At the HISS level, Cr3Si-type Nb3Al (uniaxial [001] strain of -1%) shows a density of states within about 0.2 eV of the Fermi energy of 0.841 states/eV per atom, a total energy per atom referenced to zero strain of -2.869 meV/atom and a uniaxial stress (tension positive) of 1.661 GPa.

At the DFT (LDA) level, SnCd2S2Se [I4mm] (ε_biax = -0.75% in the (110) plane) shows a density of states within about 0.2 eV of the Fermi energy of 0.159 states/eV per atom.

At the DFT (LDA) level, PuAs [Fm-3m] shows a density of states within about 0.2 eV of the Fermi energy of 3.767 states/eV per atom, an avg. Fermi velocity v_F of 0.719 10⁵ m/s, an electron spin polarization in an energy window around E_F of 96.96 %, a polycrystalline shear modulus in the Voigt-Reuss-Hill approximation of 51.83 GPa, a VRH Young's modulus of 130.6 GPa and an elastic stiffness constant C11 of 249.5 GPa.

According to hybrid DFT (HSE06), TiCrAs [P-62m] has a density of states within about 0.2 eV of the Fermi energy of 0.276 states/eV per atom.